{"compound": "silver aluminum oxide", "space_group": "P63/mmc", "system": "(0001)-plane biaxial strain: +0.5%", "method": "DFT-r2SCAN", "remark": "doubtful", "hole mass (harmonic mean over directions) [m_e]": 2.250}
{"compound": "PbTiO3", "space_group": "Pm-3m", "system": "on the lattice of PbZrO3", "method": "TASK", "remark": "doubtful", "hole mass (harmonic mean over directions) [m_e]": 1.759}